DFT-PBEsol gives the (101) face of Hf2CN (space group I41/amd, #141) (8.1 Å slab) a surface energy per unit area of 2.5 J m-2.